crystal  symmetry  system  method  remark  NQCC of ⁶¹Ni [MHz]  quadrupole asymmetry parameter
rutile TiO2  P42/mnm  Ni on Ti's site, charge -2, spin 1, about D2h symmetry, nucleus: Ni with 6 O at 2.04 to 2.05 Å, part of the defect and with the most spin  HSE06  not checked against measurements  5.18  0.53